Computed values

IrCp(CO)2 adsorbed on Ir(111) by rev-vdW-DF2 (remark: this method missed its lab check on binding energies) → harmonic free energy of adsorption at 10 Pa (200 °C) -2.08 eV, harmonic free energy of adsorption at 10 Pa (300 °C) -1.77 eV, harmonic free energy of adsorption at 10 Pa (400 °C) -1.46 eV
a-Al2O3 functionalized with OH at 7.2 groups/nm², C atom (in C2H4O; bonded to 3 H and C) of reacted MeCHO (bonded to the surface, from which H2O came loose), coverage = 0.90/nm2 by r2SCAN+rVV10 (remark: one small patch, and a learned potential made the glass; the surface is metastable, as it has a lower form; other products may be lower) → bond length C-H 1.09 Å, bond length C-C 1.51 Å, height above the adsorbate-free surface's top heavy atom -0.1 Å
InAs in No. 216, Al substituting for In at an intrinsic stacking fault (ISF) on (111), charge state 0 by PBEsol on rescaled r2SCAN geometries (VASP) (remark: not checked against measurements) → segregation energy (on the site nearest the fault plane, negative if bound) 0.005 eV, segregation energy (on the lowest site near the fault, negative if bound) -0.007 eV
reaction Ru(EtCp)2* → Ru(EtCp)* + (EtCp)* on Ru(0001) precovered with 7.5 O per nm², slab area 1.59 × 10⁻¹⁴ cm² per cell by harmonic transition-state theory on r2SCAN+rVV10//rev-vdW-DF2 (remark: the same calculation in rev-vdW-DF2 missed its lab check on clean surfaces' barriers; DFT didn't follow the whole path; may be too fast, as any rise to the separated fragments isn't counted) → log10 of the forward rate constant in s⁻¹ (200 °C) -6.2, log10 of the forward rate constant in s⁻¹ (300 °C) -2.8, log10 of the forward rate constant in s⁻¹ (400 °C) -0.4, log10 of the reaction probability per collision from the gas (300 °C, if the layer doesn't block it) -6.8